Q: What does DFT (PBE) give for TiMoOBr₇ (Fmm2, orthorhombic)?
A: The atomic volume is 51 A^3/atom.

Task: estimate the r2SCAN+rVV10 result for Li₂Mg(CO₃)₂ (P1̄, triclinic).
Answer: K0 80 GPa

Q: What does r2SCAN meta-GGA give for MgIn (Pmma, orthorhombic) (spin-restricted)?
A: The ρ_calc is 5.06 g/cm3, the cohesion energy is 2.17 eV atom⁻¹ and the Fermi-level density of states is 0.32 per eV per atom.

Task: estimate the DFT (PBE) result for K₃AuSe₂ (R3̄c, rhombohedral).
Answer: net magnetic moment μ 0.0 μB per atom

Task: estimate the r2SCAN meta-GGA result for BaAg(CN)₃ (P2₁/m, monoclinic).
Answer: net magnetic moment μ 0.0 μB per atom

Task: estimate the HSE06 hybrid DFT result for GaRuO4 (I41md).
Answer: computed smallest valence-to-conduction band separation at the same k-point 1.48 eV

Task: estimate the r2SCAN meta-GGA result for Mn₃Ga₄Si₃N₁₀ (P1, triclinic).
Answer: heat of formation -0.8 eV atom⁻¹

Task: estimate the r2SCAN meta-GGA result for LiMn₂CuP₂ (P4̄m2, tetragonal).
Answer: atomic volume 15 A^3/atom